r2SCAN predicts that Sr4Sb2O (space group I4mm) has an E<sub>form</sub> of -1.8 eV atom⁻¹.
r2SCAN gives the (011) surface plane of strontium scandium germanide (Sr<sub>2</sub>Sc<sub>3</sub>Ge<sub>4</sub>) (space group Pnma) an E<sub>surf</sub> of 1.0 J/m2.
r2SCAN gives Ti3W2NiCu3 (space group Cmcm) an E<sub>form</sub> of -0.2 eV atom⁻¹.
r2SCAN gives beryllium thorium nitride (Be<sub>4</sub>ThN<sub>4</sub>) (space group Cmmm) an E<sub>compound</sub> − E<sub>competing</sub> phases of 50 meV/atom.
r2SCAN gives Ca16Pt7 (space group Fm-3m) a cell volume per atom of 30 A^3/atom.
r2SCAN+rVV10 predicts that (CS<sub>2</sub>)(S<sub>12</sub>) (space group R-3m) has an E<sub>form</sub> of 0.1 eV atom⁻¹.
r2SCAN predicts that ThNH (space group R-3m) has a magnetization M of 0.0 μB per atom.
r2SCAN gives lead hafnium oxide (PbHf<sub>2</sub>O<sub>6</sub>) (space group Pbcn) an E<sub>form</sub> of -2.8 eV atom⁻¹.
r2SCAN predicts that the Li-Mg-Ir-Ag compound LiMg<sub>2</sub>IrAg<sub>2</sub> (space group P-3m1) has an E<sub>form</sub> of -0.2 eV atom⁻¹.
r2SCAN+U predicts that Sc3TiO6 (space group Ia-3) has an elastic shear modulus of 80 GPa and a Young modulus of 209 GPa.
r2SCAN predicts that Ta<sub>2</sub>O<sub>4</sub>(CO<sub>3</sub>) (space group P2/m) has a magnetization M of 0.0 μB per atom.
r2SCAN gives cesium cobalt germanide (CsCo<sub>24</sub>Ge<sub>26</sub>) (space group P6/mmm) a D<sub>calc</sub> of 7.51 g/cc, an E<sub>compound</sub> − E<sub>competing</sub> phases of 56 meV/atom, a cohesive energy of 4.27 eV atom⁻¹ and a total DOS at the Fermi energy of 0.36 per eV per atom.
r2SCAN+rVV10 predicts that the (010) surface of SiCl2 (space group Cmcm) has an E<sub>surf</sub> of 0.1 J/m2.
DD-r2SCANH with spin-orbit coupling gives ordered Mg<sub>0.5</sub>Cd<sub>1.5</sub>Sb<sub>4</sub>SiBr<sub>8</sub> (space group P3m1) a calculated bandgap energy of 1.7 eV.
r2SCAN gives yttrium silver aluminum oxide (Y<sub>2</sub>AgAlO<sub>5</sub>) (space group P-6m2) a cell volume per atom of 14 A^3/atom.
r2SCAN predicts that titanium tantalum carbide (Ti<sub>4</sub>TaC<sub>5</sub>) (space group I4/m) has a magnetization M of 0.0 μB per atom.
r2SCAN+U predicts that 2H delafossite YCuO<sub>2</sub> has a D<sub>calc</sub> of 4.99 g/cc and an E<sub>compound</sub> − E<sub>competing</sub> phases of 15 meV/atom.
r2SCAN gives radium oxide (space group P6<sub>3</sub>/mmc) a D<sub>calc</sub> of 7.33 g/cc, an E<sub>compound</sub> − E<sub>competing</sub> phases of 39 meV/atom and a cohesive energy of 4.64 eV atom⁻¹.
r2SCAN+D4 predicts that CuGe<sub>16</sub>F<sub>31</sub> (space group P1) has a D<sub>calc</sub> of 3.95 g/cc and an E<sub>compound</sub> − E<sub>competing</sub> phases of 62 meV/atom.
HSE06 predicts that hafnium tin oxide (Hf<sub>2</sub>SnO<sub>5</sub>) (space group P2<sub>1</sub>/c) has a calculated smallest valence-to-conduction band separation at the same k-point of 3.30 eV, a bandgap calculated with spin–orbit coupling (SOC) of 3.27 eV, a D<sub>calc</sub> of 8.28 g/cc and an E<sub>compound</sub> − E<sub>competing</sub> phases of 30 meV/atom.
a learned potential (on structures that it relaxed and DFT didn't) predicts that Na3NbO4 (space group C2/m) (ion: Na, by: interstitial, directions: 1) has a lowest barrier to long-range interstitial Na migration from a machine-learned interatomic potential of 0.29 eV.
r2SCAN+rVV10 gives barium zirconium sulfide (Ba<sub>3</sub>Zr<sub>2</sub>S<sub>7</sub>) (space group Pnma) a D<sub>calc</sub> of 4.30 g/cc, an E<sub>compound</sub> − E<sub>competing</sub> phases of 8 meV/atom and a cohesive energy of 5.55 eV atom⁻¹.
G0W0 with spin-orbit coupling predicts that radium mercury telluride (RaHgTe<sub>2</sub>) (space group I4/mcm) has a calculated bandgap energy of 1.1 eV.
r2SCAN predicts that Sr<sub>6</sub>Mn<sub>2</sub>TiGe<sub>3</sub>O<sub>18</sub> (space group P4mm) has an E<sub>form</sub> of -2.7 eV atom⁻¹.
r2SCAN gives manganese titanium nitride (MnTiN<sub>2</sub>) (space group P2/c) an elastic shear modulus of 98 GPa and a Young modulus of 252 GPa.
r2SCAN gives the (112) surface of TiW2B4 (space group Immm) a WF of 4.6 eV.
r2SCAN+rVV10 predicts that TiSi<sub>31</sub>C<sub>32</sub> (space group P-43m) has a cell volume per atom of 10 A^3/atom.
r2SCAN+D4 gives Ag7RhC32N24 (space group P1) a cell volume per atom of 15 A^3/atom.
r2SCAN predicts that yttrium palladium germanide (Y<sub>3</sub>Pd<sub>20</sub>Ge<sub>6</sub>) (space group Fm-3m) has a D<sub>calc</sub> of 9.86 g/cc, an E<sub>compound</sub> − E<sub>competing</sub> phases of 11 meV/atom, a cohesive energy of 4.74 eV atom⁻¹ and a total DOS at the Fermi energy of 0.38 per eV per atom.
r2SCAN+rVV10 predicts that ordered GaTe<sub>0.5</sub>Se<sub>0.5</sub> (space group P-6m2) has a magnetization M of 0.0 μB per atom.
HSE06 gives copper molybdenum oxide (Cu<sub>2</sub>MoO<sub>4</sub>) (space group P4/nbm) a calculated smallest valence-to-conduction band separation at the same k-point of 3.29 eV, a bandgap calculated with spin–orbit coupling (SOC) of 3.24 eV, a D<sub>calc</sub> of 3.55 g/cc and an E<sub>compound</sub> − E<sub>competing</sub> phases of 55 meV/atom.
r2SCAN, against HSE06's band edges predicts that a H interstitial defect (H<sub>i</sub>) in ZnBe<sub>4</sub>PoTe<sub>4</sub> (space group R3m) has an E<sub>C</sub> − E<sub>D</sub> of 1.82 eV, an acceptor level above the VBM of 0.46 eV, a deepest defect level measured from the nearest band edge of 0.46 eV and a ΔE<sub>form</sub>(H_i, q = +1, E<sub>F</sub> = E<sub>VBM</sub>) for a H<sub>2</sub> gas reservoir of 1.66 eV.